Computed values

compound; symmetry; system; method; least direct gap by G0W0 from r2SCAN [eV]; excess of the least direct gap over the band gap by G0W0 from r2SCAN [eV]
calcite-type scandium orthoborate; R-3c; start: r²SCAN; G₀W₀@r2SCAN; 7.61; 0.00